Calculated properties

When the tin-phosphorus pair (Sn_In–P_In) in InP (charge +1, Cs symmetry, local vibrational mode: the 3rd highest of 11, mostly of atoms other than the defect's P, in a phonon gap) is calculated with PBEsol at r²SCAN's lattice (remark: its lab check passed, but had no case like this), the harmonic vibrational frequency (64-site supercell, single k-point) is 273 cm-1. We ran r²SCAN on HSE06 geometries on the titanium-carbon pair (Ti_Hf–C_O) in ordered Hf₀.₅Zr₀.₅O₂ (space group Pc, No. 7) (polar orthorhombic phase, Hf and Zr in alternate (001) planes, charge -1, spin 1/2, on the O site with 2 Hf and 1 Zr at a mean 2.11 Å, about C1 symmetry, nucleus: Ti with 1 C at 1.90 Å and 6 O at 2.06 to 2.42 Å, part of the defect, 1.9 Å from the atom with the most spin) (remark: transition-metal guests' couplings missed their lab check; this charge is never the stable one; the orbital term is left out, and may be large; in a test radical the isotropic part was over 25% off the all-electron value) and found that its ⁴⁷Ti anisotropic hyperfine coupling b (A∥ = a + 2b) is 2.11 MHz.